Simulation summary

Compound & Space group & System & Theory & Remark & Substitutional energy [eV] \\
\hline
RhPdIn2 & P4/mmm & Cd_In, 1 in 16 & optB88-vdW & doubtful: it includes the strain energy of another functional's geometry & -0.29 \\
NbCo3Ni3Al & Amm2 & Sn_Al, 1 in 4 & DFT (r2SCAN) & - & 1.33 \\
TaCo4Ag & F-43m & Cu_Ag, 1 in 4 & DFT (r2SCAN) & doubtful: it includes the strain energy of another functional's geometry & -0.39 \\
HfZrCN & I-4m2 & B substituting for C, 1 in 8 & AM05 & doubtful: it includes the strain energy of another functional's geometry & 0.76 \\
tetragonal platinous sulfide & - & Y_Pt, 1 in 16 & hybrid DFT (HSE06) & doubtful: it includes the strain energy of another functional's geometry & -2.10 \\
Co2FeAl & Fm-3m & Zn_Co, 1 in 16 & BEEF-vdW & doubtful: it includes the strain energy of another functional's geometry & 0.99 \\
Sc3SbSe2 & C2/c & S_Se (site 1 of 2), 1 in 12 & r2SCAN+SOC & doubtful: it includes the strain energy of another functional's geometry & -0.57 \\
MoReS3Se & Pmm2 & Bi_Re (next to 4 S and 2 Se), 1 in 4 & rVV10 & - & 2.63 \\
Mg5VO6 & C2/m & S substituting for O (site 2 of 2), 1 in 18 & BEEF-vdW & doubtful: it includes the strain energy of another functional's geometry & 4.55 \\
stannite-type Cu2HgSnSe4 & - & In_Sn, 1 in 5 & DFT (PBEsol) & - & -0.25 \\
Nb6RuIn & Pm-3 & Au substituting for Ru, 1 in 4 & hybrid DFT (HSE06) & - & 0.85 \\
GaAl4AsSb4 & R3m & Te substituting for Sb (site 3 of 4), 1 in 28 & OFR2 & doubtful: it includes the strain energy of another functional's geometry & -0.12 \\
AgCu2I4 & I-4 & Br_I, 1 in 20 & r2SCAN+SOC & doubtful: it includes the strain energy of another functional's geometry & -0.23 \\
infinite-layer CaCuO2 & - & Hf_Ca, 1 in 8 & r2SCAN+rVV10 & doubtful & -1.76 \\
3R-MoS2 & R3m & Rh substituting for Mo, 1 in 16 & rVV10 & - & 3.90 \\
Ca2LaNbO6 & R3 & S_O (next to 2 Ca, 1 La and 1 Nb), 1 in 18 & SevenNet-l3i5 (machine-learned potential) & - & 3.04 \\